According to MACE-MPA-0 (machine-learned potential), Te3MoO12 (P4/m) has a lowest q = 0 optical phonon frequency ν$_{opt}$ (minus sign if imaginary) of -140.9 cm^-1.
At the GGA-PBE level, BiInN$_2$ (R$\bar{3}$m) shows a lowest q = 0 optical phonon frequency ν$_{opt}$ (minus sign if imaginary) of -27.26 cm^-1.
According to GFN1-xTB (tight binding), 2H-tungsten diselenide has a lowest q = 0 optical phonon frequency ν$_{opt}$ (minus sign if imaginary) of 23.72 cm^-1.
According to SevenNet-l3i5+D3(BJ) (machine-learned potential), Zr6TiGeO16 (C2) has a lowest q = 0 optical phonon frequency ν$_{opt}$ (minus sign if imaginary) of 47.94 cm^-1.